Computed values

According to the study of doping limits (r²SCAN+rVV10, against HSE06's band edges), monoclinic ordered KSb0.5As0.5 (P21/c, #14) has an E_CBM − E_pin for n-type doping of -0.33 eV.